Simulation summary

Task: estimate the PET-OMat-S (machine-learned potential) result for ScTi3Sb2P2 (P3m1).
Answer: mean atomic volume 19 Å³/atom

Q: What does HSE06 give for BaLa2Ga3 (P4/mmm) (on the lattice of CaLa2Ga3)?
A: The theoretical band gap is 0.0 eV.